First-principles data

compound & space group & case & functional & remark & result \\
\hline
an extra Zn atom in organosilicate glass (SiCOH) with two methyl groups to three Si & - & charge +2, Fermi level at mid-gap, mean over cells' lowest sites & DD-PBE0 on r2SCAN geometries & not checked against measurements; the glass is a bond-switching model & insertion energy relative to an isolated Zn atom 0.89 eV \\
CoSi2 & Fm-3m & Ge on Co's site, rich limits set by the pure elements or spontaneous vacancies, ignoring other compounds & optB86b-vdW on r2SCAN geometries & not checked against measurements & solution energy of Ge under Co-rich conditions, relative to bulk Ge 2.42 eV; solution energy of Ge under Si-rich conditions, relative to bulk Ge 1.07 eV \\
amorphous-phase Al2SiO5 & - & one He atom, lowest-energy solute site in one amorphous cell, centred 2.5 Å from the nearest atom of the solute-free host, minimum solute–host separation r(He–O) = 2.65 Å & r2SCAN on r2SCAN+rVV10 geometries & not checked against measurements; a learned potential made the glass; bonds of the glass change; counted from a lower form of the glass & insertion energy (from the gas phase, negative when bound) 0.11 eV \\
organosilicate glass (SiCOH) with one methyl group to three Si (modelled as Si30C10O55H30) & - & one Cl2 molecule, at one cell's lowest site, centred 2.39 Å from the nearest atom of the undisturbed glass, closest contact Cl to H 2.69 Å & r2SCAN+rVV10 & not checked against measurements; the glass is a bond-switching model & insertion energy (from the gas phase, negative when bound) -0.49 eV; zero-point energy correction to the solution energy 0.02 eV \\
hydrogenated a-SiC containing 42 atom % H (Si40C44H60 supercell) & - & one Ar atom, lowest-energy solute site in one amorphous cell, centred 2.26 Å from the nearest atom of the solute-free host, minimum solute–host separation r(Ar–H) = 2.44 Å & rev-vdW-DF2 on r2SCAN+rVV10 geometries & not checked against measurements; the glass is a bond-switching model & insertion energy (from the gas phase, negative when bound) 0.08 eV \\
CuAl2 & I4/mcm & chromium incorporated on the copper sublattice, rich limits from the elemental reference phases or the onset of spontaneous vacancy formation, neglecting secondary compound phases & r2SCAN meta-GGA & not checked against measurements & solution energy of Cr under Cu-rich conditions, relative to bulk Cr 1.02 eV; solution energy of Cr under Al-rich conditions, relative to bulk Cr 0.54 eV \\
amorphous SiBCN containing 8 atomic percent hydrogen (modeled as Si28B24N54C8H10) & - & one triplet O2 molecule, lowest-energy solute site in one amorphous cell, centred 2.52 Å from the nearest atom of the solute-free host, minimum solute–host separation r(O–H) = 2.30 Å & r2SCAN on r2SCAN+rVV10 geometries & not checked against measurements; the glass is a bond-switching model; the search can miss sites where the gas takes an electron or reacts & insertion energy (from the gas phase, negative when bound) -0.01 eV \\
Ta2N & P-31m & tin incorporated on the tantalum sublattice & PBEsol on r2SCAN geometries & not checked against measurements & dissolution energy of Sn with elemental bulk Sn and Ta as reference states 3.59 eV \\
CoSi & P213 & carbon interstitial, minimum-energy position, for CH4 decomposing to dissolved C and free H2 & PBEsol on rescaled r2SCAN geometries & not checked against measurements & solution energy E_sol excluding zero-point energy 5.48 eV; ΔE_sol (with r2SCAN ZPE correction) 4.95 eV \\
amorphous-phase SiO2 & - & one He atom, lowest-energy solute site in one amorphous cell, centred 3.03 Å from the nearest atom of the solute-free host, minimum solute–host separation r(He–O) = 3.04 Å & r2SCAN+rVV10 & not checked against measurements; a learned potential made the glass & insertion energy (from the gas phase, negative when bound) -0.04 eV; zero-point energy correction to the solution energy 0.01 eV \\
ScAl & Pm-3m & V_Al–H complex, 1 Al and 4 Sc around the H atom, energy to form the vacancy counted, H2 gas as the H source, removed Al placed in a pure Al reservoir & r2SCAN meta-GGA & not checked against measurements & solution energy E_sol excluding zero-point energy 1.01 eV; dissolution energy including zero-point vibrational energy 1.03 eV \\
Ni3Al & Pm-3m & V_Ni–B complex, B 5-fold coordinated to Ni, vacancy creation included, B from B2H6 precursor giving off H2, Ni removed to its elemental phase & RPBE on rescaled r2SCAN geometries & not checked against measurements; run without spin, though r2SCAN would give the crystal moments & solution energy E_sol excluding zero-point energy 0.52 eV; ΔE_sol (with r2SCAN ZPE correction) 0.19 eV \\
Ir & Fm-3m & Br at a vacancy trap site, Br coordination: 12 Ir, incl. E_f(vacancy), Br source: HBr, H2 released & PBEsol on rescaled r2SCAN geometries & not checked against measurements & solution energy E_sol excluding zero-point energy 4.80 eV; ΔE_sol (with r2SCAN ZPE correction) 4.78 eV \\
aluminum interstitial in amorphous Cu50Zr50 & - & geometry-optimized from the largest cavities, site average & r2SCAN meta-GGA & not checked against measurements; a learned potential made the glass & solution energy with respect to elemental bulk Al -0.32 eV \\
TiB2 & P6/mmm & V_B–H complex, H coordinated by 1 B, vacancy formation energy included, H referenced to gas-phase H2 and removed B to elemental B & r2SCAN meta-GGA & not checked against measurements & solution energy E_sol excluding zero-point energy 3.05 eV; dissolution energy including zero-point vibrational energy 3.11 eV \\
amorphous Al2O3 & - & one He atom, at one cell's lowest site, centred 2.34 Å from the nearest atom of the undisturbed glass, closest contact He to Al 2.36 Å & PBE0-D3(BJ) on r2SCAN+rVV10 geometries & not checked against measurements; a learned potential made the glass & insertion energy (from the gas phase, negative when bound) 0.22 eV \\
methylated silica glass (SiCOH) with three Si atoms for every two methyl groups (simulation cell Si27C18O45H54) & - & one HCl molecule, lowest-energy solute site in one amorphous cell, centred 2.73 Å from the nearest atom of the solute-free host, minimum solute–host separation r(H–O) = 1.92 Å & r2SCAN+rVV10 & not checked against measurements; the glass is a bond-switching model & insertion energy (from the gas phase, negative when bound) -0.54 eV; zero-point energy correction to the solution energy 0.05 eV \\
amorphous Si4O5N2 & - & one H2O molecule, at one cell's lowest site, centred 2.82 Å from the nearest atom of the undisturbed glass, closest contact H to O 2.04 Å & rev-vdW-DF2 on r2SCAN+rVV10 geometries & not checked against measurements; a learned potential made the glass; for the intact gas, which may also react with the glass & insertion energy (from the gas phase, negative when bound) -0.51 eV \\
aluminum interstitial in amorphous Ta39Al14N47 & - & geometry-optimized from the largest cavities, site average & RPBE on r2SCAN geometries & not checked against measurements; a learned potential made the glass & solution energy with respect to elemental bulk Al 0.92 eV \\
an extra W atom in amorphous Ru70Ta30 & - & relaxed from the largest voids, mean over sites & r2SCAN meta-GGA & not checked against measurements; a learned potential made the glass & solution energy with respect to elemental bulk W 0.33 eV \\
NiAl & Pm-3m & tungsten incorporated on the nickel sublattice, rich limits from the elemental reference phases or the onset of spontaneous vacancy formation, neglecting secondary compound phases & PBEsol on r2SCAN geometries & not checked against measurements & solution energy of W under Ni-rich conditions, relative to bulk W 2.69 eV; solution energy of W under Al-rich conditions, relative to bulk W 1.57 eV \\
TaSi2 & P6222 & Au on Si's site & r2SCAN meta-GGA & not checked against measurements & dissolution energy of Au with elemental bulk Au and Si as reference states 1.53 eV \\
added gallium atom in amorphous SiOₓ at x = 1.5 & - & +3 charge state, Fermi level at the middle of the gap, averaged over supercells using the most stable site in each & HSE06 on r2SCAN geometries & not checked against measurements; the glass is a bond-switching model & insertion energy relative to an isolated Ga atom 4.07 eV \\
amorphous sp²-BN & - & one Xe atom, lowest-energy solute site in one amorphous cell, centred 2.71 Å from the nearest atom of the solute-free host, minimum solute–host separation r(Xe–N) = 3.07 Å & PBE0-D3(BJ) on r2SCAN+rVV10 geometries & not checked against measurements; the glass is a bond-switching model & insertion energy (from the gas phase, negative when bound) 0.70 eV \\